Calculated properties

amorphous MoN with one added Be atom, seeded in the largest open-volume sites and relaxed, site-averaged by r²SCAN (remark: a learned potential made the glass) => atomic magnetic moment of Be at a local energy minimum 0 Bohr magnetons, separation of the beryllium atom from its closest neighbor in the relaxed state 1.67 Å